Simulation summary

an O vacancy near the interface of amorphous SiO2 on amorphous InGaZnO4, 1.2 Å into the amorphous InGaZnO4 from interface 2, at a site bonded to 3 In; HISS (remark: one site in one model; one charge is only metastable; the glass itself may hold the carrier; not converged with the cell's size; an unsure charge correction; the same calculation in HSE06 missed its lab check); ε(0/-2) − E_VBM, a-InGaZnO4 3.76 eV
oxygen vacancy (V_O) close to the interface between amorphous Al2O3 and amorphous InGaZnO4, a-Al2O3 side, 5.1 Å from interface 1, site with 4 Al nearest neighbors; r2SCAN (remark: one site in one model; one charge is only metastable; a nearby site is lower; a lower state of another sort isn't counted; a lower structure may be missing; the same calculation in HSE06 missed its lab check); ε(+2/+1) − E_VBM, a-InGaZnO4 2.64 eV; ε(+2/0) − E_VBM, a-InGaZnO4 2.57 eV
an O vacancy with added 2 H near the interface of amorphous HfO2 on amorphous InGaZnO4, 0.0 Å into the amorphous HfO2 from interface 1; TASK (remark: one site in one model; one charge is only metastable; the glass itself may hold the carrier; the passivant doesn't stay bonded at the defect; the defect moves or rebonds away from this site; includes a wider rearrangement of the stack; its depth differs with its charge; the same calculation in HSE06 missed its lab check); ε(+4/+3) − E_VBM, a-InGaZnO4 3.20 eV